* SrTiPt2Zn [I-4m2]: DFT-r2SCAN interband part of Im ε(ω) at a photon energy of 0.5 eV 60, interband part of Im ε(ω) at a photon energy of 0.75 eV 36, interband part of Im ε(ω) at a photon energy of 1 eV 28, interband part of Im ε(ω) at a photon energy of 1.25 eV 13, interband part of Im ε(ω) at a photon energy of 1.5 eV 16, interband part of Im ε(ω) at a photon energy of 2 eV 16
* La5PdAg4 [P4/mmm]: DFT-r2SCAN interband part of Im ε(ω) at a photon energy of 3 eV 7.8, interband part of Im ε(ω) at a photon energy of 5 eV 5.7